Calculated properties

Sn2TiO4 (P42/mbc), As substituting for Sn, 1 in 8 / r2SCAN (remark: doubtful) / net spin magnetisation per cell 1 Bohr magnetons
stannite-type CdCu2GeTe4, Y_Cd defect, sublattice concentration 1/4 / PBEsol (remark: doubtful) / net spin magnetisation per cell 0.452 Bohr magnetons / largest atomic spin magnetic moment 0.060 Bohr magnetons
wolframite InTaO4 (P2/c), Pt substituting for Ta, 1 in 4 / BLYP / net spin magnetisation per cell 0.999 Bohr magnetons / largest atomic spin magnetic moment 0.353 Bohr magnetons
Ba4CoO8Ta (Cmmm), Cs_Ba defect (site 2 of 2), sublattice concentration 1/12 / AK13 / net spin magnetisation per cell 11 Bohr magnetons / largest atomic spin magnetic moment 2.987 Bohr magnetons